Calculated properties

r²SCAN gives tetragonal Ag2BiSn (space group P4/mmm) a width of hyperbolic range of 0.00 eV and a mean interband ε2 from 800 to 2500 nm of 49.